Computed values

Q: What does r2SCAN+rVV10 give for Fm-3m Cu(100) on P63/mmc Hf(10-10)?
A: The work of separation is 3.68 J/m², the shortest distance across is 2.54 Å and the contact potential is 0.671 eV.

Task: estimate the DFT (PBEsol) result for the (001) facet of Ir$_2$ErLa in P4/mmm, no. 123.
Answer: work function 1.96 eV

Task: estimate the r2SCAN+rVV10 with HSE06 band edges result for Fm-3m CaF2(111) on R-3m TlErS2(0001) (remark: 4f levels left out).
Answer: valence offset (film less substrate) -5.42 eV and conduction offset (film less substrate) 2.26 eV

Q: What does r2SCAN+rVV10 give for the cubic YP(100)/cubic BaO(100) interface?
A: The shortest distance across is 2.46 Å and the interface dipole is 2.95 eV.

Task: estimate the r2SCAN+rVV10 result for the cubic TiW(100) [bcc (100)]/tetragonal Ba$_3$SiO$_5$(001) interface (remark: this method failed a lab check: work of separation).
Answer: work of separation 1.34 J/m²

Q: What does r2SCAN+rVV10 with HSE06 band edges give for the cubic NaBr(110)/tetragonal AgGaSe$_2$(101) heterojunction?
A: The valence offset (film less substrate) is -1.79 eV and the conduction offset (film less substrate) is 2.16 eV.

Task: estimate the DFT (r2SCAN) result for the (10$\bar{1}$2) facet of AlW$_2$Ti$_2$ZrC$_4$ in P6$_3$/mmc, no. 194.
Answer: surface energy 2.29 J/m²

Task: estimate the DFT (PBEsol) result for BeW$_2$ in I4/mcm, no. 140.
Answer: net moment 0.00 μB per atom

Task: estimate the r2SCAN+rVV10 result for BeB12N2 in C2/c.
Answer: volume 7.1 Å³ per atom

Q: What does r2SCAN+rVV10 give for the α-W(110)/β′-TaRu(110) interface, fit 4?
A: The work of separation is 6.19 J/m², the shortest distance across is 2.59 Å and the contact potential is 0.163 eV.

Task: estimate the HSE06+SOC result for Al0.1875Ga0.8125N/Al0.3125Ga0.6875N on Al0.1875Ga0.8125N(10−10).
Answer: electron barrier from the first layer into the second 0.120 eV, calculated first layer's gap 3.62 eV and calculated second layer's gap 3.82 eV

Task: estimate the r2SCAN+rVV10 with HSE06 band edges result for the rhombohedral NaBiO$_3$(0001)/hexagonal WSe$_2$(0001) heterojunction.
Answer: valence offset (film less substrate) -2.44 eV and conduction offset (film less substrate) -1.22 eV

Q: What does r2SCAN+rVV10 give for P63mc PbI2(0001) [4H polytype] on Pnma SnSe(100)?
A: The work of separation is 0.235 J/m², the shortest distance across is 3.82 Å and the interface dipole is -0.0272 eV.

Q: What does r2SCAN+rVV10 give for the orthorhombic Cr$_3$C$_2$(001)/cubic CdF$_2$(111) interface?
A: The shortest distance across is 2.02 Å and the interface dipole is 0.182 eV.

Task: estimate the DFT (r2SCAN) result for Ca3Hf2O7 in Cmc21.
Answer: volume 13.3 Å³ per atom

Q: What does DFT (r2SCAN) give for Ir$_6$TaEr in P4/mmm, no. 123?
A: The volume is 15.4 Å³ per atom.

Task: estimate the r2SCAN+rVV10 result for the tetragonal Ba$_2$PbO$_4$(110)/cubic CdTe(110) interface.
Answer: work of separation 0.594 J/m², shortest distance across 2.19 Å and interface dipole -0.672 eV

Q: What does r2SCAN+rVV10 give for the β-PbF$_2$(110)/tetragonal Cu$_2$HgSiTe$_4$(001) interface?
A: The work of separation is 0.302 J/m², the shortest distance across is 2.07 Å and the interface dipole is -0.745 eV.

Q: What does dielectric-dependent PBE0 give for Mg$_{0.6}$Al$_{0.4}$O$_{1.2}$ on top of 4H-SiC (remark: a learned potential made the glass)?
A: The calculated insulator gap is 6.40 eV.

Q: What does r2SCAN+rVV10 with HSE06 band edges give for a Mo$_x$W$_{1-x}$S$_2$ (x = 0.5)/WSeS van der Waals heterostructure (remark: this method failed a lab check: barrier for holes)?
A: The hole barrier from the lower sheet into the upper is 0.143 eV.

Task: estimate the r2SCAN+rVV10 result for the hexagonal Ti(10$\bar{1}$1)/rhombohedral MoS$_2$(0001) interface (remark: this method failed a lab check: work of separation).
Answer: work of separation 2.65 J/m²

Q: What does r2SCAN+rVV10 with HSE06 band edges give for an α-Al(110)/tetragonal GeO$_2$(110) Schottky contact, fit 3 (remark: this method failed a lab check: a barrier's change between two metals on one substrate)?
A: The electron barrier is 0.286 eV and the hole barrier is 3.46 eV.

Task: estimate the r2SCAN+rVV10 with HSE06 band edges result for the orthorhombic BaCO$_3$(001)/orthorhombic AlGaN$_2$(010) [wurtzite (10-10)] heterojunction.
Answer: valence offset (film less substrate) -0.930 eV and conduction offset (film less substrate) 0.946 eV

Q: What does DFT (r2SCAN) give for Ga$_2$Zn$_3$Ti$_9$C$_4$ in P$\bar{6}$m2, no. 187?
A: The energy of formation is -0.64 eV per atom.